{"compound": "Sb3Te2S8", "space_group": "C2/m", "method": "r2SCAN+rVV10", "magnetic moment [μB per atom]": 0.00}
{"compound": "copper zinc indium selenide CuZn2InSe4", "space_group": "I-42m", "method": "r2SCAN+rVV10", "density [g/cm³]": 5.57, "E_hull (compound itself excluded from the hull) [meV atom⁻¹]": 5, "cohesive energy [eV per atom]": 3.30}
{"compound": "wurtzite-derived magnesium germanium nitride", "system": "temperature: 300, grain: 20, mass of: Ge, mass: 28.1", "method": "Boltzmann equation in r2SCAN, with Ge's mass set to 28.1", "wave-like tunneling fraction of the lattice thermal conductivity at 300 K from the Boltzmann transport equation in r2SCAN with the mass of one element altered [%]": 0.48, "four-phonon contribution to the total scattering rate of heat-carrying phonons at 300 K with one element's mass modified (BTE, r2SCAN) [%]": 2.2, "phonon MFP at 50% κ_L accumulation at 300 K from the r2SCAN BTE with the atomic mass of one element modified [nm]": 221.6, "a-axis lattice thermal conductivity κ_lat at 300 K with mass substitution on one element (r2SCAN, phonon BTE) [W/m-K]": 76.49, "phonon thermal conductivity along the b axis at T = 300 K from r²SCAN Boltzmann transport calculations with the mass of one atomic species modified [W/m-K]": 76.67, "r²SCAN Boltzmann transport lattice thermal conductivity κ_lat along c at 300 K with an artificial mass for one element [W/m-K]": 78.52}
{"compound": "holmium(III) telluride", "space_group": "Fddd", "method": "r2SCAN", "remark": "4f moments left out", "magnetic moment [μB per atom]": 0.00}
{"compound": "InB3O6", "space_group": "Pca21", "method": "r2SCAN", "magnetic moment [μB per atom]": 0.00}
{"compound": "Hf-Cu-Al compound Hf2CuAl3", "space_group": "R-3m", "method": "r2SCAN, from the optical spectrum", "intraband plasma frequency [eV]": 3.78}
{"compound": "niobium beryllium carbide Nb4BeC2", "space_group": "P-3m1", "method": "r2SCAN", "formation energy per atom [eV per atom]": -0.37}
{"compound": "bismuth zinc oxyborate", "space_group": "Pba2", "method": "HSE06", "magnetic moment [μB per atom]": 0.00}
{"compound": "scandium gallium oxide Sc3GaO6", "space_group": "R-3", "system": "temperature: 300, mass of: Ga, mass: 45.0", "method": "Boltzmann equation in r2SCAN, with Ga's mass set to 45", "κ_l,avg (300 K, BTE, r2SCAN, mass of one element modified) [W/m-K]": 14.12, "largest eigenvalue of κ_lat (r2SCAN, phonon BTE, T = 300 K, one element's mass altered) [W/m-K]": 14.56, "lattice thermal conductivity along the least conductive direction at 300 K (BTE, r2SCAN, one element's atomic mass modified) [W/m-K]": 13.25, "r2SCAN-BTE phonon thermal conductivity anisotropy factor (highest/lowest direction) at 300 K after changing the atomic mass of one element": 1.10, "orientationally averaged lattice thermal conductivity κ_l at 300 K with monoisotopic elements and mass substitution on one species (Peierls–Boltzmann equation, r2SCAN) [W/m-K]": 14.14, "r²SCAN BTE mode-averaged phonon linewidth normalized by frequency at 300 K with mass substitution on one element [%]": 1.43}
{"compound": "Na-Ag-Al compound NaAg8Al4", "space_group": "I4/mmm", "method": "r2SCAN", "density [g/cm³]": 7.21, "E_hull (compound itself excluded from the hull) [meV atom⁻¹]": -12, "cohesive energy [eV per atom]": 3.04, "total DOS at the Fermi energy [per eV per atom]": 0.22}
{"compound": "V2WMo", "space_group": "F-43m", "method": "r2SCAN, for the best-conducting or the mean polarisation", "remark": "above a zero of ε1 at 1.97 eV that is too damped to count", "ħω_p of the lowest plasmon (most conductive polarisation or polarisation average) [eV]": 10.94}
{"compound": "TiSb12O20", "space_group": "I23", "method": "r2SCANh, of the electrons alone, at long wavelengths", "Δn": 0.000, "refractive index (RI)": 2.327}
{"compound": "TlPrTe2", "space_group": "R-3m", "method": "r2SCAN", "remark": "4f moments left out", "magnetic moment [μB per atom]": 0.00}
{"compound": "copper titanium oxide Cu2TiO3", "space_group": "Cmc21", "method": "r2SCAN", "G [GPa]": 12, "modulus of elasticity [GPa]": 32}
{"compound": "Sr2MnSi2O7", "space_group": "P-421m", "method": "r2SCAN+U", "formation energy per atom [eV per atom]": -3.14}
{"compound": "Pb4SnTeS4", "space_group": "R3m", "method": "r2SCANh", "theoretical E_g (direct) [eV]": 0.84, "density [g/cm³]": 7.25, "E_hull (compound itself excluded from the hull) [meV atom⁻¹]": 38}